Calculated properties

An ordered monolayer of the phosphonic acid C12H27O3P (R-PO(OH)2 → RPO3H* + H*, R = dodecyl, H* on a surface anion) on bare tetragonal SrTiO3(001), TiO2-ended (4.95 × 10¹⁴ molecules/cm², 3 per cell) was studied in r2SCAN+rVV10 on rev-vdW-DF2 geometries (remark: not checked against measurements; a proton has passed between the heads, so the equation gives their average form), where its ΔE_rxn per molecule (vs uncoated surface + gas, negative if favourable) equals -3.68 eV.
Within r2SCAN+rVV10 on rev-vdW-DF2 geometries, an ordered monolayer of the carboxylic acid C7H5F9O2 (R-COOH → RCOO* + H*, R = 1H,1H,2H,2H-perfluorohexyl, H* on a surface anion) on clean rutile TiO2(110) (2.61 × 10¹⁴ molecules/cm², 1 per cell) (remark: not checked against measurements; sensitive to the slab's thickness) is found to have a ΔE_rxn per molecule (vs uncoated surface + gas, negative if favourable) of -2.54 eV.
Within BEEF-vdW on rev-vdW-DF2 geometries, an ordered monolayer of the thiol C18H38S (R-SH → RS* + ½ H2, R = octadecyl) on bare WC(0001), ending in W (4.55 × 10¹⁴ molecules/cm², 1 per cell) (remark: not checked against measurements) is found to have a ΔE_rxn per molecule (vs uncoated surface + gas, negative if favourable) of -3.11 eV and a bare-substrate work function of 5.09 eV.
An ordered monolayer of the amine C18H39N (R-NH2 → RNH2*, R = octadecyl) on bare AlN(10-10) (4.32 molecules per nm², 2 per cell) was studied in BEEF-vdW on rev-vdW-DF2 geometries (remark: not checked against measurements; protons moved, so the layer isn't quite the equation's product), where its ΔE_rxn per molecule (vs uncoated surface + gas, negative if favourable) equals -3.22 eV.
An ordered monolayer of the phosphonic acid C10H6F17O3P (R-PO(OH)2 → RPO3* + H2, R = 1H,1H,2H,2H-perfluorodecyl) on clean rhodium (111) surface (2.3 × 10¹⁴ molecules/cm², 1 per cell) was studied in BEEF-vdW on rev-vdW-DF2 geometries (remark: not checked against measurements), where its ΔE_rxn per molecule (vs uncoated surface + gas, negative if favourable) equals -1.14 eV and its bare-substrate work function equals 5.36 eV.
An ordered monolayer of the sulfonic acid C18H38O3S (R-SO3H → RSO3* + H*, R = octadecyl, H* on a surface anion) on clean rutile GeO2(110) (2.8 × 10¹⁴ molecules/cm², 1 per cell) was studied in BEEF-vdW on rev-vdW-DF2 geometries (remark: not checked against measurements; sensitive to the slab's thickness), where its ΔE_rxn per molecule (vs uncoated surface + gas, negative if favourable) equals -3.00 eV.
An ordered monolayer of the phosphonic acid C11H23O3P (R-PO(OH)2 → RPO3H* + ½ H2, R = undec-10-enyl) on clean iridium (111) surface (3.93 × 10¹⁴ molecules/cm², 1 per cell) was studied in rev-vdW-DF2 (remark: not checked against measurements; a thicker slab probably binds a little more strongly), where its ΔE_rxn per molecule (vs uncoated surface + gas, negative if favourable) equals -2.08 eV and its reaction energy per unit area relative to the uncoated surface and gas-phase molecules (negative = favorable) equals -8.2 eV/nm².
An ordered monolayer of the carboxylic acid C12H25NO2 (R-COOH → RCOO* + ½ H2, R = 11-aminoundecyl) on clean gold (111) surface (4.58 × 10¹⁴ molecules/cm², 1 per cell) was studied in r2SCAN+rVV10 on rev-vdW-DF2 geometries (remark: not checked against measurements; without the herringbone reconstruction), where its ΔE_rxn per molecule (vs uncoated surface + gas, negative if favourable) equals -0.78 eV and its bare-substrate work function equals 5.25 eV.
Within r2SCAN+rVV10 on rev-vdW-DF2 geometries, an ordered monolayer of the alkene C12H7F17 (Ge-H* + R-CH=CH2 → Ge-CH2CH2R*, R = 1H,1H,2H,2H-perfluorodecyl) on Ge(111) surface whose outermost atoms are each bonded to one terminal H (2.89 × 10¹⁴ molecules/cm², 2 per cell) (remark: not checked against measurements) is found to have a ΔE_rxn per molecule (vs uncoated surface + gas, negative if favourable) of -2.24 eV.
Within rev-vdW-DF2, an ordered monolayer of the sulfonic acid C6H6O3S (R-SO3H → RSO3* + ½ H2, R = phenyl) on clean nickel (111) surface (3.85 × 10¹⁴ molecules/cm², 2 per cell) (remark: not checked against measurements) is found to have a ΔE_rxn per molecule (vs uncoated surface + gas, negative if favourable) of -1.35 eV, a reaction energy per unit area relative to the uncoated surface and gas-phase molecules (negative = favorable) of -5.2 eV/nm² and a bare-substrate work function of 5.37 eV.
Within rev-vdW-DF2, an ordered monolayer of the phosphonic acid C6H6F9O3P (R-PO(OH)2 → RPO3H* + ½ H2, R = 1H,1H,2H,2H-perfluorohexyl) on clean RuAl(110) (2.66 × 10¹⁴ molecules/cm², 1 per cell) (remark: not checked against measurements; r2SCAN+rVV10's magnetism here may be an artefact) is found to have a ΔE_rxn per molecule (vs uncoated surface + gas, negative if favourable) of -2.21 eV, a reaction energy per unit area relative to the uncoated surface and gas-phase molecules (negative = favorable) of -5.9 eV/nm² and a bare-substrate work function of 4.95 eV.
Within optB88-vdW on rev-vdW-DF2 geometries, an ordered monolayer of the amine C4H11N (R-NH2 → RNH2*, R = butyl) on clean TiN(100) (3.74 × 10¹⁴ molecules/cm², 1 per cell) (remark: not checked against measurements) is found to have a ΔE_rxn per molecule (vs uncoated surface + gas, negative if favourable) of -1.29 eV.
An ordered monolayer of the carboxylic acid C13H10O2 (R-COOH → RCOO* + ½ H2, R = biphenyl-4-yl) on clean tantalum (110) surface (3.72 × 10¹⁴ molecules/cm², 2 per cell) was studied in rev-vdW-DF2 (remark: not checked against measurements; a carboxylate has bent over, and binds through its carbon too), where its ΔE_rxn per molecule (vs uncoated surface + gas, negative if favourable) equals -4.01 eV and its reaction energy per unit area relative to the uncoated surface and gas-phase molecules (negative = favorable) equals -14.9 eV/nm².
An ordered monolayer of the thiol C11H24S (R-SH → RS* + H*, R = undecyl, H* on a surface anion) on bare wurtzite ZnO(10-10) (4.47 molecules per nm², 3 per cell) was studied in optB88-vdW on rev-vdW-DF2 geometries (remark: not checked against measurements), where its ΔE_rxn per molecule (vs uncoated surface + gas, negative if favourable) equals -3.01 eV.
An ordered monolayer of the alkyne C20H38 (R-C≡CH → RCC* + ½ H2, R = octadecyl) on bare Co(0001) (4.76 molecules per nm², 1 per cell) was studied in r2SCAN+rVV10 on rev-vdW-DF2 geometries (remark: not checked against measurements), where its ΔE_rxn per molecule (vs uncoated surface + gas, negative if favourable) equals -3.40 eV and its bare-substrate work function equals 5.12 eV.
An ordered monolayer of the amine C8H19N (R-NH2 → RNH2*, R = octyl) on bare MgO(100) (4.55 molecules per nm², 2 per cell) was studied in r2SCAN+rVV10 on rev-vdW-DF2 geometries (remark: not checked against measurements), where its ΔE_rxn per molecule (vs uncoated surface + gas, negative if favourable) equals -1.31 eV.